First-principles data

- C10H13NOS in P-1, #2: r2SCAN+rVV10 elastic constant C44 7.2 GPa, elastic constant C55 10.1 GPa, elastic constant C66 7.0 GPa, elastic constant C14 -2.2 GPa, elastic constant C15 -3.8 GPa, elastic constant C16 2.6 GPa